First-principles data

| Compound | Case | Method | Remark | Result |
|---|---|---|---|---|
| fluorite calcium fluoride | hydrogen–sodium complex (H_{i}–Na_{Ca}), charge 0, atom: Ca with 8 F at 2.24 to 2.48 Å and 1 H at 2.31 Å, 2.3 Å from the defect | HSE06 ΔSCF on r2SCAN geometries | such values missed their lab check, which had only other elements | Ca 2p XPS chemical shift relative to the defect-free host 0.25 eV |
| α-gallium nitride | germanium–calcium complex (Ge_{Ga}–Ca_{Ga}), charge 0, atom: Ca with 4 N at 2.22 to 2.25 Å, part of the defect | PBEsol ΔSCF on r2SCAN geometries | such values missed their lab check, which had only other elements | Ca 2p core-level shift with respect to Ca_Ga in the -1 charge state 0.50 eV |
| monoclinic hafnium oxide | silicon–calcium complex (Si_{Hf}–Ca_{Hf}), charge -2, atom: Ca with 7 O at 2.18 to 2.42 Å, part of the defect | r2SCAN ΔSCF | such values missed their lab check, which had only other elements | Ca 2p core-level shift with respect to Ca_Hf in the -2 charge state 0.50 eV; initial-state component of the Ca 2p XPS chemical shift, referenced to calcium substituting for hafnium in the -2 charge state 0.50 eV; core-hole screening contribution to the Ca 2p binding-energy shift with respect to substitutional Ca_Hf with charge -2 0.00 eV |